{"formula": "nickel hafnium zirconium sulfide Ni₂HfZrS₆", "sg": "P2/m", "xc": "r2SCAN+rVV10", "net spin moment [Bohr magnetons per atom]": 0.01}
{"formula": "GeSbAsSe₅", "sg": "P2₁", "xc": "r2SCAN+rVV10", "net spin moment [Bohr magnetons per atom]": 0.00}
{"formula": "zirconium vanadium telluride ZrVTe₄", "sg": "P2₁/m", "xc": "r2SCAN+rVV10", "net spin moment [Bohr magnetons per atom]": 0.00}
{"formula": "calcium silver selenide CaAgSe₂", "sg": "Cm", "xc": "DFT-r2SCAN", "net spin moment [Bohr magnetons per atom]": 0.00}
{"formula": "Y₂ScNi₂Bi₅ intermetallic", "sg": "R3̄m", "xc": "r2SCAN+rVV10", "net spin moment [Bohr magnetons per atom]": 0.00}
{"formula": "copper mercury ruthenium selenide Cu₂HgRuSe₄", "sg": "P2/m", "xc": "r2SCAN+rVV10", "net spin moment [Bohr magnetons per atom]": 0.00}
{"formula": "palladium silicide PdSi₃", "sg": "R3̄m", "xc": "DFT-r2SCAN", "net spin moment [Bohr magnetons per atom]": 0.00}
{"formula": "nickel monotelluride (NiTe)", "sg": "P3̄m1", "xc": "r2SCAN+rVV10", "net spin moment [Bohr magnetons per atom]": 0.00}
{"formula": "manganese(II) orthogermanate (Mn₂GeO₄)", "sg": "I4̄", "xc": "r2SCAN+U", "net spin moment [Bohr magnetons per atom]": 0.00}
{"formula": "LiAl₂O₃F", "sg": "R3̄m", "xc": "DFT-r2SCAN", "net spin moment [Bohr magnetons per atom]": 0.00}
{"formula": "Sn2NI", "sg": "C2/c", "xc": "r2SCAN+rVV10", "net spin moment [Bohr magnetons per atom]": 0.00}
{"formula": "TiSn3Sb5", "sg": "Pma2", "xc": "r2SCAN+rVV10", "net spin moment [Bohr magnetons per atom]": 0.00}
{"formula": "copper tantalum fluoride CuTaF₈", "sg": "C2/m", "xc": "r2SCAN+rVV10", "net spin moment [Bohr magnetons per atom]": 0.00}
{"formula": "copper cadmium oxide CuCd₄O₅", "sg": "I4/m", "xc": "r2SCAN+U", "net spin moment [Bohr magnetons per atom]": 0.00}
{"formula": "Cu12GeV4S16", "sg": "R3m", "xc": "DFT-r2SCAN", "remark": "the magnetic order is undecided", "net spin moment [Bohr magnetons per atom]": 0.06}
{"formula": "lanthanum cobalt antimonide La₂CoSb₃", "sg": "P6₃/mmc", "xc": "r2SCAN+rVV10", "remark": "the magnetic order is undecided", "net spin moment [Bohr magnetons per atom]": 0.04}
{"formula": "trimanganese tetroxide (Mn₃O₄)", "sg": "I4₁/amd", "experimental value": "saturation moment per atom = 0.267 μB (in a field of 10 kOe)", "xc": "r2SCAN+U", "net spin moment [Bohr magnetons per atom]": 0.00}
{"formula": "Cr3Mo2O12", "sg": "Cm", "xc": "r2SCAN+U", "net spin moment [Bohr magnetons per atom]": 0.35}
{"formula": "mercury zinc arsenide HgZnAs₄", "sg": "F222", "xc": "r2SCAN+rVV10", "net spin moment [Bohr magnetons per atom]": 0.00}
{"formula": "bismuth gallium oxide BiGaO₃", "sg": "R3̄", "xc": "DFT-r2SCAN", "net spin moment [Bohr magnetons per atom]": 0.00}
{"formula": "indium thorium molybdenum nitride InThMo₂N₅", "sg": "R3", "xc": "r2SCAN+rVV10", "net spin moment [Bohr magnetons per atom]": 0.00}
{"formula": "Li₂Ag₂MgBeSi₂S₈", "sg": "P1", "xc": "r2SCANh", "net spin moment [Bohr magnetons per atom]": 0.00}
{"formula": "sodium lanthanum manganese oxide NaLaMn₂O₆", "sg": "Pmma", "xc": "r2SCAN+U", "net spin moment [Bohr magnetons per atom]": 0.00}
{"formula": "lithium yttrium vanadium oxide LiYV₂O₆", "sg": "P4₂/nmc", "xc": "DFT-r2SCAN", "remark": "the magnetic order is undecided", "net spin moment [Bohr magnetons per atom]": 0.20}